formula & case & theory & remark & result \\
\hline
hydrogen interstitial (H_i) in the vicinity of the monolayer MoS$_2$/a-HfO$_2$ interface & 0.3 Å into the monolayer MoS2 from interface 1, bonded to 1 O at charge +1, bonded to 1 Hf at charge -1 & TASK & one site in one model; a metastable level in HSE06; its depth differs with its charge; the same calculation in HSE06 missed its lab check & 0/-1 transition energy above the valence-band top of single-layer MoS$_2$ 1.28 eV \\
S vacancy with added 2 F near the interface of amorphous SiO2 on monolayer MoS2 & 1.5 Å from interface 1 in monolayer MoS$_2$ & TASK & one site in one model; a metastable level in HSE06; the same calculation in HSE06 missed its lab check & +2/+1 transition energy above the valence-band top of single-layer MoS$_2$ 0.06 eV \\